Calculated properties

Crystal, System, Functional, Remark, NQCC C_Q for ¹⁷O [MHz]
low-density amorphous structure of InGaZnO4 at 4.75 grams per cubic centimetre, "O atom (bonded to 1 In and 2 Ga at 1.85 to 2.16 Å), defect-free quenched configuration #3", LAK on r2SCAN geometries, such values missed their lab check; a learned potential made the glass, 4.54